Computed values

| formula | space group | system | method | remark | result |
|---|---|---|---|---|---|
| AgBaNaGeSe$_{4}$ | No. 82 | - | SevenNet-0 (machine-learned potential) | without LO-TO splitting | highest Γ-point phonon frequency 236 cm^-1 |
| trichromium silicide | No. 223 | - | MACE-MPA-0 (machine-learned potential) | without LO-TO splitting | highest Γ-point phonon frequency 351 cm^-1 |
| Hf$_{4}$N | No. 221 | - | HSE03 | - | calculated electronic band gap 0.00 eV |
| Ga$_{2}$InAlN$_{2}$As$_{2}$ | No. 6 | +1.5% (001) biaxial strain | r2SCAN | - | softest optical mode frequency at q = 0 (negative if unstable) 81.37 cm^-1 |
| Sn$_{4}$AuPtMg$_{2}$Ba$_{4}$ | No. 44 | - | PET-OMat-S (machine-learned potential) | - | bulk modulus B$_{0}$ 34 GPa |
| BiAsSeTe$_{2}$ | No. 10 | - | HSE06+D3(BJ) | - | volume 27.8 Å³ per atom |
| Ge3In2S6 | R3m | on the lattice of Ge3Bi2S6 | vdW-DF2 | - | electronic density of states near the Fermi level (within about 0.4 eV) 0.191 states/eV per atom |
| ZnCdSeTe | No. 24 | under 2 GPa pressure | r2SCAN | - | volume 27.5 Å³ per atom |